Simulation summary

HSE06 hybrid DFT gives In on the P site near the interface of Al2O3 on In-terminated InP(001) (1.1 Å into the InP from interface 2, the lower cation-terminated (001) face of InP against Al2O3, at a site bonded to 4 In) (remark: one site in one model; a metastable level; includes a wider rearrangement of the stack; this method missed its lab check) an optical (vertical) defect level for charge +3 → +2, referenced to the valence band edge of InP of 0.54 eV, an energy gained by relaxing the defect in charge state +2 from the geometry of charge state +3 of 0.45 eV, an optical (vertical) defect level for charge +2 → +3, referenced to the valence band edge of InP of -0.12 eV, an energy gained by relaxing the defect in charge state +3 from the geometry of charge state +2 of 0.22 eV and a ΔQ between the relaxed geometries of charge states +3 and +2 of 4.6 amu^½ Å.